Computed values

* Cs2NiBr5 (No. 107), (100) face, 15.0 Å film: DFT (r2SCAN) net moment 0.1 μB per atom
* Ba2RuRhGe2 (No. 115), Ge_Rh^0 defect, 24-atom cell: rev-vdW-DF2 density of states within about 0.4 eV of the Fermi level 0.671 states/eV per atom
* InGa3Sb4 (No. 156): DFT (r2SCAN) lattice constant a 4.397 Å, lattice constant c 14.54 Å
* RuIr3 (C2/m), neutral Ru-on-Ir antisite (site 3 of 3), 32-atom cell: hybrid DFT (HSE06) density of states within about 0.4 eV of the Fermi level 0.707 states/eV per atom